Calculated properties

formula, symmetry, theory, enthalpy of formation [eV/atom]
Ba4TeSeI2, P2/m, r2SCAN+rVV10, -1.94
Th₂C₂S, C2/c, DFT-r2SCAN, -1.18
AgRhYCa, P4mm, DFT-r2SCAN, -0.50
CrLaC, P4/nmm, r2SCAN+rVV10, -0.14
CoRuIr2, I4/mmm, DFT-r2SCAN, 0.05
HfMgNa₂S₄, P2/m, DFT-r2SCAN, -1.70
Li2AuCd2, C2/m, DFT-r2SCAN, -0.36
GaZn₃Au₄Sr₂, P-4m2, DFT-r2SCAN, -0.57
Zn₁₁Mn₃, Immm, DFT-r2SCAN, -0.03
NiSb₂F₈, C2/c, r2SCAN+U, -2.38
DyIrF7, P21, DFT-r2SCAN, -2.92
ordered NaBr₀.₇₅Cl₀.₂₅, Pm-3m, r2SCAN+rVV10, -1.88
AgBi₆O₂₀P₄, P-1, DFT-r2SCAN, -1.85
Nd₂LiCsS₄, Cmcm, r2SCAN+rVV10, -2.12
Ni₃Co₂Fe₅, C2/m, DFT-r2SCAN, -0.09
Ga₂InAuSr, Imm2, DFT-r2SCAN, -0.57
In₇AuBa₂, P-4m2, DFT-r2SCAN, -0.53
AlPd₂Ca, P6₃/mmc, DFT-r2SCAN, -0.80
RaB2H6, R3m, r2SCAN+rVV10, -0.43
Pu₃NpRb₄Te₈, R-3m, r2SCAN+rVV10, -1.45
CrCu₂Te₃, C2/m, DFT-r2SCAN, -0.23
ThCr2Si2-type Ir₂SmSi₂, -, DFT-r2SCAN, -1.17
PtCo₂K₂O₆, C2/m, r2SCAN+U, -1.32
RuNi₁₄Ge, Amm2, DFT-r2SCAN, 0.01